DFT results

Nb₅Tl₂Te₂ (space group #139) | DFT-PBEsol | net magnetic moment 0.0 μB/atom
InZr₂CS₂ (space group #164) | DFT-r2SCAN | net magnetic moment 0.0 μB/atom
Sr₃SbBO₃ (space group #194) | DFT-r2SCAN | net magnetic moment 0.0 μB/atom
LaScSi₂B₂O₁₀ (space group #7) | DFT-r2SCAN | net magnetic moment 0.0 μB/atom
NaSnOF3 (space group P21/c) | DFT-HSE06 | net magnetic moment 0.0 μB/atom
Ti₃VC₃N (space group #160) | DFT-r2SCAN | net magnetic moment 0.0 μB/atom
Cu₂AuPS₄ (space group #121) | HSE06+D3 | net magnetic moment 0.0 μB/atom
CuBeGa₂Si₃BN₈ (space group #7) | DFT-HSE06 | net magnetic moment 0.0 μB/atom
AlMo(PO₄)₃ (space group #14) | DFT-r2SCAN | net magnetic moment 0.0 μB/atom
Li₂Ti₂As₂O (space group #139) | DFT-r2SCAN | net magnetic moment 0.0 μB/atom
Mg₃₈GeO₄₀ (space group #6) | DFT-HSE06 | net magnetic moment 0.0 μB/atom
KAlTe₂ (space group #122) | r2SCAN+rVV10 | net magnetic moment 0.0 μB/atom